Simulation summary

SiO2 (silica) (I41/amd) by non-SCC DFTB (tight binding) -> total-energy difference E − E_I-42d 311.8 meV per atom